Calculations on a surface Ru atom (bonded to 9 Ru, and to F of the adsorbate; level with the adsorbate-free surface's top heavy atom; one of 6 alike) beside reacted F2 (split into 2 × F (on Ru)) on clean Ru(0001) surface (coverage 0.99 per nm²) with PBEsol ΔSCF on r2SCAN+rVV10 geometries (remark: its lab check passed, but had no case like this; other products may be lower) yield a Ru 3d5/2 binding energy (referenced to the Fermi level, calibrated to one measured line) of 279.78 eV and a ΔBE(Ru 3d5/2) vs. the substrate peak of -0.22 eV.
Calculations on a surface Ru atom (bonded to H, 6 Al and 4 Ru, and to C of the adsorbate; level with the adsorbate-free surface's top heavy atom; one of 4 alike) beside intact adsorbed Ta(NMe2)5 on bare, unpassivated (110) RuAl (coverage 1.00 per nm²) with PBEsol ΔSCF on r2SCAN+rVV10 geometries (remark: its lab check passed, but had no case like this; its calibration, in a metal, may not carry over; at best metastable, as a reacted form is lower) yield a Ru 3d5/2 binding energy (referenced to the Fermi level, calibrated to one measured line) of 278.66 eV.